Computed values

PbSiC2 (space group P-6m2, #187) by r2SCAN+rVV10 -> stiffness matrix element C44 4.50 GPa, ν_VRH 0.335